Crystal; Space group; Case; experimental value; Theory; Remark; Result
magnesium thioaluminate; P21/m, No. 11; -; -; DFT-r2SCAN; -; net magnetic moment μ 0.00 μ_B/atom
GaZnRh; Fdd2, No. 43; -; -; DFT-PBE; -; formation enthalpy -0.47 eV/atom
Au2HfAl; Fm-3m; -; -; r2SCAN+rVV10; -; net magnetic moment μ 0.00 μ_B/atom
CaLaSi2; Pmmn; (001) surface; -; DFT-r2SCAN; -; surface energy 0.57 J/m2
ditungsten trinitride; R-3m, No. 166; -; -; DFT-r2SCAN; -; "mass per unit volume 12.13 g/cc; atomization energy per atom 6.18 eV/atom; DOS(EF) 0.331 per eV per atom"
(0001) Ir3Ru5B4 surface; P-6m2, No. 187; -; -; RPBE; -; "DFT-RPBE adsorption energy E_ads of N -0.24 eV; DFT-RPBE adsorption energy E_ads of O 0.58 eV; DFT-RPBE ΔΔE_ads(N − O) -0.82 eV"
L12 Pt3Co; -; -; ordered moment = 1.64 μB (Cu3Au type, for Co, atomically ordered), saturation magnetisation = 0.377 T; DFT-r2SCAN; -; "largest atomic magnetic moment 2.30 Bohr magnetons; Js 0.62 T; magnitude of the spin polarization at the Fermi level 8 %; energetic preference for ferromagnetism over the lowest-lying alternative ordering 50 meV per magnetic atom"
Heusler SnCuRh2; Fm-3m, No. 225; -; -; DFT-r2SCAN; -; "mass per unit volume 11.06 g/cc; energy above the convex hull of competing phases -88 meV atom⁻¹; atomization energy per atom 4.88 eV/atom; DOS(EF) 0.39 per eV per atom"
Ag3Pd/Pd(111), 100 °C, 100 Pa; -; -; -; PBE; counted from water less hydrogen; ΔE_O 1.96 eV
AuPt5Hf2; P-62m, No. 189; -; -; DFT-r2SCAN; -; mean atomic volume 16.4 Å^3/atom
Y2GeCl2; R-3m, No. 166; -; -; r2SCAN+rVV10; -; mean atomic volume 26.3 Å^3/atom
Pb2SnP2O8; C2/c, No. 15; -; -; r2SCAN, averaged at 300 K; -; average hole effective mass 2.68 mₑ